formula & system & functional & remark & equilibrium charge state for E$_{F}$ = E$_{VBM}$ of 4H-SiC [e] & equilibrium defect charge with E$_{F}$ aligned to the bottom of the conduction band of 4H-SiC [e] \\
\hline
substitutional Si on the C site near the SiO$_{2}$/4H-SiC(1-100) interface & 0.2 Å from interface 2 in a-SiO$_{2}$, coordinated by 1 O and 3 Si & TASK & one site in one model; shallow levels aren't counted; its depth differs with its charge & 1 & 0.00 \\